GaPo2Rb [I4/mcm]; r2SCAN meta-GGA; energy of formation: -0.67 eV per atom